Computed values

Calculations on Ni in an interstitial position in monoclinic ZrO₂ [P2₁/c] (in the q = +2 charge state) with r²SCAN yield a d(Ni–O) for the 4 closest O atoms of 1.85 Å, a harmonic nickel–oxygen stretch constant for the 4 closest oxygen atoms of 11.6 eV/Å², a d(Ni–Zr) for the 2 closest Zr atoms of 2.53 Å and a harmonic nickel–zirconium stretch constant for the 2 closest zirconium atoms of 6.2 eV/Å².